First-principles data

Compound, Symmetry, Case, Theory, Remark, Result
tetragonal PdSe, P4_2/m, evaluated at temperature T = 300 K, r2SCAN, -, median phonon MFP for thermal transport 110 nm; median group velocity v_g of the heat carriers 2.0 km/s; median τ of heat-carrying phonons 52 ps
triclinic Sr4Sn4O11, P1, -, r2SCAN, -, energy above the hull (EAH) 76 meV atom⁻¹; cohesive energy per atom 5.08 eV atom⁻¹; density 6.18 g/cc; formation energy E_f calculated with spin–orbit coupling (SOC) -2.365 eV atom⁻¹
orthorhombic ZrSn2, Fddd, -, PBEsol with spin–orbit coupling, -, temperature coefficient of resistivity at 300 K 0.36 % per K; resistivity ρ at T = 77 K 2.6 μΩ cm; resistivity of a 8 nm nanowire along the most favorable of the three axes at 300 K 33 μΩ cm; current-weighted electron mean free path at 300 K 13 nm; Drude relaxation time at 300 K 15 fs; electronic heat conductivity λ_e at 300 K by the Wiedemann–Franz–Lorenz law 47 W/(m·K)
ScAuGe, P63mc, holes, r²SCAN with spin–orbit coupling, "The undoped crystal's own electrons and holes change the coefficient by 10 μV/K or more up to 10²⁰ per cm³ at 300 K, up to 10²⁰ at 600 K and up to 10²⁰ at 900 K, and the second set's often at heavier doping and lower temperature too. Those values, of which some even have their sign reversed, hang on the overlap, and on giving electrons and holes the same relaxation time. r2SCAN can close a real gap. HSE06 gives these bands no gap", absolute Seebeck coefficient S(T = 900 K) at doping level N = 1e+18 cm⁻³ 13 μV/K; absolute Seebeck coefficient S(T = 900 K) at doping level N = 1e+19 cm⁻³ 13 μV/K; absolute Seebeck coefficient S(T = 900 K) at doping level N = 1e+20 cm⁻³ 18 μV/K; absolute Seebeck coefficient S(T = 900 K) at doping level N = 1e+21 cm⁻³ 49 μV/K
orthorhombic V3CAs, Cmcm, -, r2SCAN, -, enthalpy of formation -0.60 eV atom⁻¹
BaV2(P2O7)2, P-1, -, r²SCAN+U and HSE06, -, electronic dielectric constant 2.78; phonon contribution to the static permittivity 4.79; real part of the refractive index 1.67; refractive index anisotropy (Δn) 0.029; reflectance R (hν < E_g) 0.063; electronic part of the polarisability (α_el) 25.4 Å³ per formula unit
MgFe2O4, Cmcm, -, r²SCAN+U, -, Mg-projected mean phonon frequency 260 cm-1; Fe-projected mean phonon frequency 251 cm-1; O-projected mean phonon frequency 429 cm-1
monoclinic C12H8FeMoN2O4, P2_1/m, -, r²SCAN+rVV10, -, vibrational free energy F_vib at T = 50 K 181 meV atom⁻¹; vibrational free energy F_vib at T = 100 K 180 meV atom⁻¹; vibrational free energy F_vib at T = 200 K 174 meV atom⁻¹; vibrational free energy F_vib at T = 298 K 164 meV atom⁻¹; vibrational free energy F_vib at T = 600 K 113 meV atom⁻¹; vibrational free energy F_vib at T = 1000 K 6 meV atom⁻¹